Computed values

GaAlNSb (P3m1, No. 156) | r2SCAN-L | density of electronic states g(E) within roughly 0.2 eV on either side of the Fermi level: 0.259 states/eV per atom
SnSi3 (P-6m2) | r2SCAN+SOC | density of electronic states g(E) within roughly 0.2 eV on either side of the Fermi level: 0.094 states/eV per atom
Y2SbO2 (I4/mmm), on the lattice of Y2BiO2 | WC | density of electronic states g(E) within roughly 0.2 eV on either side of the Fermi level: 0.137 states/eV per atom
Ta₃Ni (Pm3̄n, No. 223), lattice fixed to that of Ta₃Pd | TM | density of electronic states g(E) within roughly 0.2 eV on either side of the Fermi level: 1.050 states/eV per atom | maximum site-projected spin moment: 0.000 Bohr magnetons
Sn₇C (Cm, No. 8) | LDA | density of electronic states g(E) within roughly 0.2 eV on either side of the Fermi level: 0.223 states/eV per atom
MgCuPdZn (F4̄3m, No. 216) | r2SCAN | density of electronic states g(E) within roughly 0.2 eV on either side of the Fermi level: 0.310 states/eV per atom | average vF: 11.08 10⁵ m/s | direction-averaged Drude plasma frequency: 8.630 eV | direction-averaged ρλ: 7.663 10⁻¹⁶ Ω m²
Y₃RhZn₂ (P4/mmm, No. 123) | LDA | density of electronic states g(E) within roughly 0.2 eV on either side of the Fermi level: 0.757 states/eV per atom
TaAuPtNi (I4̄m2, No. 119) | HSE06 | density of electronic states g(E) within roughly 0.2 eV on either side of the Fermi level: 0.525 states/eV per atom | average vF: 3.041 10⁵ m/s